{"formula": "Pt(MeCp)Me3 adsorbed on Si(100)-(2×1), with one F on each dimer atom", "case": "coverage 0.85 per nm², intact", "xc": "rev-vdW-DF2//r2SCAN+rVV10", "remark": "not checked against measurements", "adsorption energy (negative if bound) [eV]": -0.44}